Crystal; Space group; System; Theory; MFA antiferromagnetic transition temperature T_N by energy-mapping analysis [K]; Curie–Weiss temperature Θ_CW from exchange parameters fitted to magnetic orderings [K]; Magnon band width W_mag (fit to spin configurations) [meV]
SrNi4O8; R-3m; transition: Néel; r²SCAN+U fit to orders; 7.0; -13; 3